Calculated properties

GGA-PBEsol gives MgZn4Se3Te2 (space group R3m) (-1% biaxial strain in the (0001) plane) a lowest optical phonon frequency at Γ (imaginary shown as negative) of 24.83 cm⁻¹.

r²SCAN gives Cs2BiOF5 (space group I4mm) an a-axis length of 6.504 angstrom, a mass per unit volume of 4.786 g/cm3 and a mean distance to the closest neighbouring atom of 2.289 angstrom.

r²SCAN gives Ag2GeSe2Te (space group Imm2) a near-Fermi-level density of states (DOS, window half-width ≈ 0.2 eV) of 0.039 states/eV per atom.

MACE-MPA-0+D3(BJ) (machine-learned potential) gives InAlGa2Se6 (space group Cm) a lowest optical phonon frequency at Γ (imaginary shown as negative) of 44.28 cm⁻¹.

HSE gives Rb2BaCd2O4 (space group C2/m) a computed electronic band gap of 2.67 eV.

rev-vdW-DF2 predicts that MgB2GeN4 (space group I-42m) (-2.4% uniaxial strain along [100]) has a strain energy per atom of 3.685 meV/atom and a uniaxial tensile stress (negative in compression) of -5.341 GPa.

MS1 gives TaRhRu2 (space group I-4m2) (on the lattice of TaRhCu2) a near-Fermi-level density of states (DOS, window half-width ≈ 0.2 eV) of 0.767 states/eV per atom and an average electron speed at the Fermi level of 4.862 10⁵ m/s.

RPA@r²SCAN gives Zr2Mo3Al intermetallic (space group R-3m) a ΔH_f of -0.22 eV atom⁻¹.